First-principles data

SrSnSb [Cmcm, #63] was studied in r²SCAN+rVV10, where its wavelength (dip in reflectance) equals 680 nm and its reflectance (dip in reflectance) equals 32 %.
Within DFT-r2SCAN, Hf$_{2}$Ir$_{3}$Pt$_{3}$ [Pmmm, #47] is found to have a wavelength (dip in reflectance) of 550 nm and a reflectance (dip in reflectance) of 46 %.
YScMgAl [F$\bar{4}$3m, #216] was studied in DFT-r2SCAN, where its wavelength (dip in reflectance) equals 410 nm and its reflectance (dip in reflectance) equals 49 %.
Within DFT-r2SCAN, AgCu$_{5}$S$_{4}$ [Pmmn, #59] is found to have a wavelength (dip in reflectance) of 600 nm and a reflectance (dip in reflectance) of 12 %.
Within DFT-r2SCAN, Sc$_{4}$B$_{3}$C$_{4}$ [Cmmm, #65] is found to have a wavelength (dip in reflectance) of 460 nm and a reflectance (dip in reflectance) of 30 %.
MnRhO4 [I41md] was studied in r²SCAN+U, where its wavelength (dip in reflectance) equals 430 nm and its reflectance (dip in reflectance) equals 29 %.
La$_{2}$Zn$_{2}$Sn [Cmmm, #65] was studied in DFT-r2SCAN, where its wavelength (dip in reflectance) equals 540 nm and its reflectance (dip in reflectance) equals 49 %.
Within DFT-r2SCAN, CaZn6Ga6 [Immm] is found to have a wavelength (dip in reflectance) of 490 nm and a reflectance (dip in reflectance) of 78 %.
Y$_{3}$Au$_{4}$Zn$_{2}$ [Amm2, #38] was studied in DFT-r2SCAN, where its wavelength (dip in reflectance) equals 650 nm and its reflectance (dip in reflectance) equals 46 %.
Mg$_{2}$AuGe [P4/mmm, #123] was studied in DFT-r2SCAN, where its wavelength (dip in reflectance) equals 420 nm and its reflectance (dip in reflectance) equals 50 %.
Within DFT-r2SCAN, Y$_{3}$RuIn$_{3}$Ge$_{2}$ [P$\bar{6}$2m, #189] is found to have a wavelength (dip in reflectance) of 570 nm and a reflectance (dip in reflectance) of 45 %.
Within DFT-r2SCAN, Sc$_{3}$Rh$_{3}$Ge$_{2}$As [P$\bar{6}$2m, #189] is found to have a wavelength (dip in reflectance) of 550 nm and a reflectance (dip in reflectance) of 41 %.
RuCuGa2 [P4/mmm] was studied in DFT-r2SCAN, where its wavelength (dip in reflectance) equals 460 nm and its reflectance (dip in reflectance) equals 43 %.
Hf6N [P-31c] was studied in DFT-r2SCAN, where its wavelength (dip in reflectance) equals 620 nm and its reflectance (dip in reflectance) equals 49 %.
Sc$_{5}$FeCu$_{4}$ [P4/mmm, #123] was studied in DFT-r2SCAN, where its wavelength (dip in reflectance) equals 460 nm and its reflectance (dip in reflectance) equals 33 %.
Within DFT-r2SCAN, Fe$_{3}$Ir [P4/mmm, #123] is found to have a wavelength (dip in reflectance) of 390 nm and a reflectance (dip in reflectance) of 51 %.